| Compound | Space group | Functional | Result |
|---|---|---|---|
| HfTi2Ni2Pd2As4 | Pm | r2SCAN | average QTAIM atomic volume of Hf 13.1 Å^3; average QTAIM atomic volume of Ti 10.5 Å^3; average QTAIM atomic volume of Ni 12.4 Å^3; average QTAIM atomic volume of Pd 18.1 Å^3; average QTAIM atomic volume of As 20.3 Å^3 |
| Nb2CoNi3 | P63/mmc | r2SCAN | interband ε2 at 0.5 eV 119; interband ε2 at 0.75 eV 81; interband ε2 at 1 eV 61; interband ε2 at 1.25 eV 58; interband ε2 at 1.5 eV 43; interband ε2 at 2 eV 29 |
| ZnAl3 | Cmmm | r2SCAN | interband ε2 at 0.5 eV 281; interband ε2 at 0.75 eV 108; interband ε2 at 1 eV 43; interband ε2 at 1.25 eV 24; interband ε2 at 1.5 eV 20; interband ε2 at 2 eV 35 |
| PoCl6F2 | P-1, #2 | r2SCAN shifted to the HSE06 gap + spin-orbit coupling | refractive index n at 4° from [100] (λ = 589 nm) 1.80; n at 589 nm along the indicatrix axis 37° from the crystallographic c axis 2.49; n(589 nm) at 50° from the b axis 2.69 |
| Sr2MgMoO6 | C2/m | r2SCAN shifted to the HSE06 gap | long-wavelength refractive index 2.16; clamped-ion dielectric permittivity ε(∞) 4.67; RI at 589 nm 2.25; long-wavelength Δn 0.007; Δn(589 nm) 0.006; Abbe value 16 |
| NaFe2Br8 | P-1, #2 | r2SCAN+U+rVV10 | distance to the convex hull 90 meV/atom; mass per unit volume 3.68 g/cm^3 |
| RbICl4 | I4/mcm, #140 | r2SCAN+rVV10 shifted to the HSE06 gap | long-wavelength refractive index 1.96; clamped-ion dielectric permittivity ε(∞) 3.82; RI at 589 nm 2.05; long-wavelength Δn 0.251; Δn(589 nm) 0.301; Abbe value 13 |
| Sr2NiF8 | C2/m, #12 | r2SCAN+U | dE_g/dP -17.4 meV/GPa; calculated band-gap deformation potential dE_g/d ln V 1.03 eV; calculated V(∂Eg^dir/∂V) 0.95 eV; bulk modulus B 59.3 GPa |